1. Ba6SeS3Cl2 [C2/m]: HSE calculated VBM–CBM gap 0.00 eV